Calculated properties

At the MACE-MPA-0 (machine-learned potential) level, Ag1 Al7 (R-3m, rhombohedral) (remark: without LO-TO splitting) shows a highest zone-center phonon frequency of 266 cm⁻¹. At the PET-MAD-S 1.6 (machine-learned potential) level, As1 Rh1 Sc1 (Pnma, orthorhombic) (remark: without LO-TO splitting) shows a highest zone-center phonon frequency of 265 cm⁻¹. At the PET-OMat-S (machine-learned potential) level, Fe4 Hf5 Ta1 (P4/mmm, tetragonal) (remark: without LO-TO splitting) shows a highest zone-center phonon frequency of 237 cm⁻¹. At the MACE-MPA-0 (machine-learned potential) level, RuNbO4 (P-421m) (remark: without LO-TO splitting) shows a highest zone-center phonon frequency of 726 cm⁻¹. According to MACE-MPA-0 (machine-learned potential), Ag1 Ba1 I3 (C2/m, monoclinic) (remark: without LO-TO splitting) has a highest zone-center phonon frequency of 122 cm⁻¹. At the EAM (force field) level, Mo1 Ni5 (Cmmm, orthorhombic) (remark: without LO-TO splitting) shows a highest zone-center phonon frequency of 310 cm⁻¹. At the PET-OMAD-S (machine-learned potential) level, As1 Y1 Zr1 (I4/mmm, tetragonal) (remark: without LO-TO splitting) shows a highest zone-center phonon frequency of 235 cm⁻¹. According to PET-OMAD-S+D3(BJ) (machine-learned potential), Al1 As1 S1 Zn1 (R3m, rhombohedral) (remark: without LO-TO splitting) has a highest zone-center phonon frequency of 421 cm⁻¹.